hexagonal InAu₂Bi intermetallic [P6̄m2] by PW91 => density of electronic states g(E) within roughly 0.2 eV on either side of the Fermi level 0.348 states/eV per atom, mean Fermi velocity ⟨v_F⟩ 10.31 10⁵ m/s
half-Heusler MgCuBi by optB88-vdW => density of electronic states g(E) within roughly 0.2 eV on either side of the Fermi level 0.188 states/eV per atom, mean Fermi velocity ⟨v_F⟩ 7.824 10⁵ m/s
rhombohedral RhCo intermetallic [R3̄m], (101̄0)-oriented surface, 3.8 Å thick film by PBEsol => density of electronic states g(E) within roughly 0.2 eV on either side of the Fermi level 1.638 states/eV per atom, near-E_F spin polarization -41.26 %, largest on-site spin moment 2.078 μ_B
monoclinic hafnium niobium sulfide (HfNbS₄) [P2/m], two-dimensional structure, 2-layer by RPBE => density of electronic states g(E) within roughly 0.2 eV on either side of the Fermi level 0.407 states/eV per atom
trigonal NbSeTe [P3̄m1], two-dimensional structure, 5-layer by r2SCAN => density of electronic states g(E) within roughly 0.2 eV on either side of the Fermi level 0.939 states/eV per atom
tetragonal TiRu₂Cu intermetallic [P4/mmm], (110)-oriented surface, 8.7 Å thick film by PBEsol => density of electronic states g(E) within roughly 0.2 eV on either side of the Fermi level 1.148 states/eV per atom
orthorhombic CuS (copper(II) sulfide) [Cmcm], (001)-oriented surface, 13.2 Å thick film by PBE => density of electronic states g(E) within roughly 0.2 eV on either side of the Fermi level 0.201 states/eV per atom
NiS [Fm-3m], (001) surface, 14.0 Å film by PBE => density of electronic states g(E) within roughly 0.2 eV on either side of the Fermi level 0.796 states/eV per atom